DFT results

With rev-vdW-DF2, we obtain for the reaction CoH* → Co* + H* on the Co/Si-terminated CoSi₂(110) surface (remark: this method missed its lab check) a forward activation barrier from the adsorbed reactant of 0.30 eV.
With r2SCAN+rVV10//rev-vdW-DF2, we obtain for Mo(acac)3* ⟶ Mo(CH₃C(O)CC(CH₃)O)(acac)2* + H* over Mo(110) at a precoverage of 24.0 B nm⁻² (1.75 nm² cell, acac: acetylacetonate) (remark: the same calculation in rev-vdW-DF2 missed its lab check on clean surfaces' barriers; the search may have missed a lower arrangement of the layer) a forward activation barrier from the adsorbed reactant of 1.02 eV and a transition-state energy referenced to the vapour-phase reactant of -0.89 eV.